Computed values

Crystal & Symmetry & Functional & Result \\
\hline
nickel selenate & Cmcm & r²SCAN+U & field gradient Vzz (Ni) -3.80 ×10²¹ V/m²; field gradient's asymmetry (Ni) 0.13; quadrupole coupling size (Ni) 14.9 MHz; highest NQR line (Ni) 7.46 MHz; field gradient Vzz (Se) -2.05 ×10²¹ V/m²; field gradient's asymmetry (Se) 0.90 \\
VFeCoRu & Pmmm & r2SCAN & field gradient Vzz (Co) 0.88 ×10²¹ V/m²; field gradient's asymmetry (Co) 0.49; quadrupole coupling size (Co) 8.93 MHz; highest NQR line (Co) 1.87 MHz; field gradient Vzz (Ru) -5.30 ×10²¹ V/m²; field gradient's asymmetry (Ru) 0.91 \\
C₁₃H₁₄CdCl₂N₂ & P2/c & r²SCAN+rVV10 & field gradient Vzz (N) -6.02 ×10²¹ V/m²; field gradient's asymmetry (N) 0.40; quadrupole coupling size (N) 2.98 MHz; highest NQR line (N) 2.53 MHz; field gradient Vzz (Cd) -9.68 ×10²¹ V/m²; field gradient's asymmetry (Cd) 0.58 \\
Tl2GaCrF6 & Pmmn & r²SCAN+U & field gradient Vzz (Tl) 8.94 ×10²¹ V/m²; field gradient's asymmetry (Tl) 0.64; field gradient Vzz (Ga) -6.32 ×10²¹ V/m²; field gradient's asymmetry (Ga) 0.57; quadrupole coupling size (Ga) 26.1 MHz; highest NQR line (Ga) 13.7 MHz \\
LaCuMg₂Se₄ & Cmcm & r2SCAN & field gradient Vzz (La) -8.51 ×10²¹ V/m²; field gradient's asymmetry (La) 0.34; quadrupole coupling size (La) 42.4 MHz; highest NQR line (La) 8.97 MHz; field gradient Vzz (Cu) 1.11 ×10²¹ V/m²; field gradient's asymmetry (Cu) 0.47 \\
Ni₆Zn₅Ge & Cmmm & r2SCAN & field gradient Vzz (Ge) 1.28 ×10²¹ V/m²; field gradient's asymmetry (Ge) 0.94; quadrupole coupling size (Ge) 6.08 MHz; highest NQR line (Ge) 0.937 MHz \\
BiGaV2O8 & P-3m1 & r2SCAN & field gradient Vzz (Bi) -36.9 ×10²¹ V/m²; field gradient's asymmetry (Bi) 0.00; quadrupole coupling size (Bi) 376 MHz; highest NQR line (Bi) 62.7 MHz; field gradient Vzz (Ga) -2.16 ×10²¹ V/m²; field gradient's asymmetry (Ga) 0.00 \\
MgCrV(PO₄)₂F₂ & P1 & r²SCAN+U & field gradient Vzz (Mg) -1.52 ×10²¹ V/m²; field gradient's asymmetry (Mg) 0.71; quadrupole coupling size (Mg) 7.30 MHz; highest NQR line (Mg) 2.03 MHz; field gradient Vzz (Cr) 3.28 ×10²¹ V/m²; field gradient's asymmetry (Cr) 0.21 \\